Formula & Functional & Remark & Result \\
\hline
film of AlInP$_{2}$ (100) (P$\bar{4}$m2) [zincblende (110)] on ZnSiAs$_{2}$ (110) (I$\bar{4}$2d) & HSE06 & not checked against measurements & band offset VBM(AlInP$_{2}$) − VBM(ZnSiAs$_{2}$) -0.49 eV; band offset CBM(AlInP$_{2}$) − CBM(ZnSiAs$_{2}$) 0.00 eV \\
film of SrTa$_{2}$O$_{6}$ (101) (Pnma) on Cs$_{2}$TeCl$_{6}$ (111) (Fm$\bar{3}$m) & r2SCAN+rVV10 with HSE06 band edges & - & band offset VBM(SrTa$_{2}$O$_{6}$) − VBM(Cs$_{2}$TeCl$_{6}$) -0.12 eV; band offset CBM(SrTa$_{2}$O$_{6}$) − CBM(Cs$_{2}$TeCl$_{6}$) 1.50 eV \\
Cc Cu2SiSe3(010) on Fm-3m AgCl(110) & r2SCAN+rVV10 with HSE06 band edges & - & band offset VBM(Cu$_{2}$SiSe$_{3}$) − VBM(AgCl) 1.78 eV; band offset CBM(Cu$_{2}$SiSe$_{3}$) − CBM(AgCl) 0.84 eV \\
F-43m ZnS(100) on I-42d CuAlTe2(001) & r2SCAN+rVV10 with HSE06 band edges & - & band offset VBM(ZnS) − VBM(CuAlTe$_{2}$) -1.50 eV; band offset CBM(ZnS) − CBM(CuAlTe$_{2}$) -0.21 eV \\